First-principles data

one Ni atom on free-standing pristine monolayer 1H-MoS2, at 4% biaxial tension by r²SCAN+rVV10 (remark: this method missed its lab check) => binding energy (at its deepest site, against the free atom, positive if bound) 3.43 eV, energy relative to the free atom (at the transition state for passing through) -1.41 eV, energy relative to bulk Ni (at its deepest site) 1.41 eV, energy relative to bulk Ni (at the transition state for passing through) 3.43 eV
a shorted capacitor of tetragonal (P4mm) PbTiO3 (001) between SrO-ended SrRuO3(001) electrodes, 17 cation planes thick, ending in TiO2, cubic perovskite SrRuO3 strained to fit the film, abrupt single-domain model, with Sn in place of all the outermost cations at its top interface, polarized away from the top interface by RPBE on r²SCAN+rVV10 geometries (remark: not checked against measurements; sensitive to spin; carriers spilled into the film in r2SCAN+rVV10, so barriers and fields reflect a pinned band edge, not the interface) => out-of-plane electric field in the film (negative if it opposes the polarization) -4.0 MV/cm
La$_{2}$H$_{5}$ (I4$_{1}$/amd, tetragonal), cell and coordinates from the r²SCAN meta-GGA by LAK => ballistic conductance per area (across the (001) plane) 0.226 ×10¹⁵ S/m², ballistic conductance per area (across the (100) plane) 0.152 ×10¹⁵ S/m², ballistic conductance per area (across the (110) plane) 0.142 ×10¹⁵ S/m², ballistic conductance per area (across the (101) plane) 0.181 ×10¹⁵ S/m², ballistic conductance per area (across the (111) plane) 0.165 ×10¹⁵ S/m²
the product complex of the gas-phase protolysis Ir(C2H4)2Cp + N2H4 → Ir(NH2NH)(C2H4)2 + CpH, singlet by r²SCAN-D4//ωB97X-D3(BJ) (remark: not checked against measurements) => enthalpy at 298 K relative to the separated reactants 27.8 kJ/mol
HNEt2 adsorbed on bare NiSi(010), in the setting Pnma, whose b is the shortest axis, undissociated, 0.89 molecules/nm² by r²SCAN+rVV10 (remark: the thin slab distorts; the surface is metastable, as it has a lower form) => deformation energy of the surface 0.04 eV, deformation energy of the adsorbate 0.18 eV, interaction energy of the deformed adsorbate and surface -2.06 eV, nonlocal dispersion term of the adsorption energy -0.47 eV
an isolated pair of neutral Zn and Te atoms, lowest electronic state found, classical scattering by the repulsive part of the potential, by centre-of-mass energy by scalar-relativistic ωB97M-V (remark: not checked against measurements) => momentum-transfer cross section (at 100 eV) 4.42 Å², momentum-transfer cross section (at 300 eV) 2.86 Å², momentum-transfer cross section (at 1000 eV) 1.60 Å², momentum-transfer cross section (at 3000 eV) 0.841 Å²
monoclinic (P21/c) Hf0.5Zr0.5O2 with S on 6.25% of the anion sites, unstressed, disorder represented by a single Hf$_{16}$Zr$_{16}$O$_{60}$S$_{4}$ quasirandom cell by r²SCAN+rVV10 => mean Born effective charge of Hf 5.26 e, mean Born effective charge of Zr 5.25 e, mean Born effective charge of O -2.67 e, mean Born effective charge of S -2.01 e
amorphous HfO2 with 6.7 OH per nm², carrying the product of Ru(tmm)(CO)3 → Ru(tmm)(CO)2* + CO, H2 adsorbed, 1.19 nm² cell by rev-vdW-DF2//r²SCAN+rVV10 (remark: not checked against measurements; one patch of a glass that a learned potential made) => molecular adsorption energy (negative if bound) -0.12 eV
bare (110) face of W, one impact of a neutral 25 eV Ar atom, normally incident on a substrate at 0 K, aimed 0.1 Å off the center of the widest hollow among the outermost atoms, along a line 1.57 and 1.73 Å from two top-layer tungsten atoms, depths from the outermost substrate atom, negative on the vacuum side by r²SCAN molecular dynamics (remark: one trajectory, not a mean) => kinetic energy of the slab (at 57.6 fs) 13.39 eV, kinetic energy of the slab (at 76.3 fs) 10.00 eV, kinetic energy of the slab (at 90.8 fs) 8.02 eV, kinetic energy of the slab (at 117.9 fs) 7.37 eV, kinetic energy of the slab (at 131.3 fs) 5.70 eV, kinetic energy of the slab (at 171.4 fs) 4.91 eV
amorphous multicomponent oxide with In, Ga and Zn cations in a mole ratio of 4:2:3, O atom (bonded to 1 In and 2 Ga; 3.06 Å from the defect) at an O vacancy holding one H (charge +1; as H on metal; the missing O was bonded to 2 In and 1 Zn; nearest metals In at 2.0 Å, Zn at 2.1 Å, In at 2.1 Å, Ga at 3.5 Å and In at 3.5 Å) by r2SCAN (remark: such values missed their lab check; a learned potential made the glass) => quadrupole coupling C_Q of ¹⁷O 5.50 MHz, field-gradient asymmetry η 0.10
rock-salt titanium mononitride (Fm-3m, cubic), titanium-site phosphorus (P$_{\mathrm{Ti}}$) by PBEsol (remark: not checked against measurements) => relaxation volume -1.9 Å³, slope of the formation energy with tensile biaxial strain in the (001) plane 57 meV/%, slope of the formation energy with tensile strain under uniaxial stress along [100] 24 meV/%
Si$_{0.5}$Ge$_{0.5}$(100)-2×1 with one H per dimer atom, post-replacement of 1.6 H/nm² with Br, removal of one surface atom as SiBr(g), cell area 1.23 nm² by HSE06//r²SCAN+rVV10 (remark: not checked against measurements; an upper bound; one random arrangement of the alloy) => removal energy (at the easiest site found, with any ligands taken from the surface) 5.92 eV